First-principles data

harmonic transition-state theory on RPBE//rev-vdW-DF2 predicts that the reaction Ni(acac)* + O* → Ni(CH3C(O)CHC(CH2)O)* + OH* on Ni(111) (acac: acetylacetonate) (remark: the barrier may be too low, as DFT didn't follow the whole path) has a log10(k_f/s⁻¹) at 200 °C, per site at unit coverages of -3.3, a log10(k_f/s⁻¹) at 300 °C, per site at unit coverages of -0.7, a log10(k_f/s⁻¹) at 400 °C, per site at unit coverages of 1.1 and a log10 of the reverse rate coefficient in s⁻¹ per surface site at 300 °C, for unit coverages of the reacting species of 6.5.
LAK on r2SCAN geometries gives a Ga atom (neighbours O at 1.88, 1.90, 1.94 and 2.13 Å; nearest metal In at 3.00 Å; 1.93 Å from the defect) at an O vacancy (charge +1; the missing O was bonded to 1 In and 2 Ga; nearest metals Ga at 1.5 Å, Ga at 1.9 Å, In at 2.4 Å, Ga at 3.5 Å and Ga at 3.5 Å) in a-In-Ga-O (cation ratio In:Ga = 1:2) (remark: a learned potential made the glass; this form is never the stable one in HSE06) a spin-up minus spin-down s-electron count in the atomic PAW sphere of 0.024 electrons, an α minus β p-electron population in the atom's PAW sphere of 0.040 electrons and an on-site d spin population (PAW sphere) of 0.012 electrons.
RPBE//rev-vdW-DF2 gives V8N (P42/mnm) (remark: not checked against measurements) a harmonic-phonon reaction enthalpy for formation from solid V and N2 gas (298 K, 1 bar) of -0.293 eV atom⁻¹.
PBE0-D3(BJ)//ωB97X-D3(BJ) gives the electron-impact fragmentation of WF(NH2) gas into the positive ion WF⁺ and the negative ion NH2⁻ (remark: not checked against measurements; a ground state's spin is unsure) a thermochemical reaction threshold ΔE(0 K) of 11.72 eV.
DFT-LDA gives rs-MgO (16-f.u. supercell, 4 Mg replaced with Be) ((111) epilayer at -2% biaxial strain, single SQS cell of P1 symmetry) (remark: not checked against measurements; for one orientation of the dopants) a strain-induced energy change ΔE from the zero-stress state of 13.2 meV per formula unit and a mean in-plane stress σ_∥ (tension positive) of -5.6 GPa.
r2SCAN meta-GGA gives antipolar orthorhombic (Pbca) ZrO2 with Al on 6.25% of the cation sites, Y on 6.25% of the cation sites and compensating vacancies on 3.12% of the O sites (stress-free, one quasi-random Zr28Al2Y2O62 cell) (remark: not checked against measurements) a min(a_pc, b_pc, c_pc) of 5.068 Å, an intermediate axis length of the pseudocubic unit cell of 5.098 Å and a longest pseudocubic lattice parameter of 5.235 Å.
r2SCAN+rVV10 predicts that Hf-substituted wurtzite Al0.75Sc0.25N (cation-site fraction 6.25%) with compensating cation vacancies (cation-site fraction 2.08%) ((0001) film, -2% epitaxial strain, one Al32Sc12Hf3N48 SQS supercell, single-domain state) (remark: this method missed its lab check) has a piezoelectric strain coefficient d33,f of a clamped thin film, normal to the film plane of 9.12 pm/V.
PBEsol on rescaled r2SCAN geometries predicts that cleavage fracture on a (111) plane decorated with Os_Cu substitutional defects in copper (Fm-3m) (4.52 Os atoms/nm² (1 per 4 primitive surface cells), charge-neutral supercell, cleaved between atomic layers 2.06 Å apart) (remark: the same calculation in r2SCAN missed its lab check; may be of another magnetic state) has a change in relaxed ideal work of fracture per Os atom (energy at the new surface minus that in the bulk, negative if embrittling) of 0.52 eV and a relative change in relaxed work of separation with respect to the pure crystal of 11.4 %.
HSE06 hybrid DFT gives interstitial Rh in diamond cubic Si (Fd-3m) (in its lowest form at each charge) a hydrostatic strain-induced shift in formation energy for charge state q = 0 at ΔV/V = -1.5% of 38 meV, a hydrostatic strain-induced shift in formation energy for charge state q = 0 at ΔV/V = +1.5% of -36 meV, a change in defect formation energy at -2% biaxial strain in the (001) plane, most favorable orientation, charge state 0 of -33 meV, a change in defect formation energy at +2% biaxial strain in the (001) plane, most favorable orientation, charge state 0 of -120 meV, a change in defect formation energy at -1% strain under uniaxial stress along [110] for charge state 0, most favorable orientation of -17 meV and a change in defect formation energy at +1% strain under uniaxial stress along [110] for charge state 0, most favorable orientation of -26 meV.
B2GP-PLYP-D3(BJ)//ωB97X-D3(BJ) predicts that the Br-loss channel forming RuOBr2⁻ in DEA to gaseous RuOBr3 (remark: not checked against measurements) has a thermochemical reaction threshold ΔE(0 K) of -0.77 eV.
transition-state theory on r2SCAN+rVV10 gives one CO2 molecule in hydrogenated amorphous silicon carbon nitride (SiCN:H) with 39 at.% H (model composition Si36N22C28H54) (site: bottleneck of one cell, ring atoms: 13 Si, 10 C, 3 N, center to nearest atom of undisturbed glass: 1.98 Å, closest contact: O–H 2.27 Å) (remark: not checked against measurements; the glass is a bond-switching model; for the intact gas, which may also react with the glass; uncertain by an order of magnitude or more; a real film may be far more permeable) a log₁₀[P/(mol m⁻¹ s⁻¹ Pa⁻¹)] (that cell, dilute gas, 200 °C) of -17.7 and a log₁₀[P/(mol m⁻¹ s⁻¹ Pa⁻¹)] (that cell, dilute gas, 400 °C) of -16.9.
PW6B95-D3(BJ)//ωB97X-D3(BJ) gives the gas-phase protolysis MoCl4 + CH3CH(CH3)OH → Mo(CH3CH(CH3)O)Cl3 + HCl (remark: the same calculation in ωB97M-V missed its lab check on activation energies; the saddle lies below the separated products) a transition-state enthalpy relative to the separated reactants at 298 K for the triplet pathway of -6.9 kJ mol⁻¹.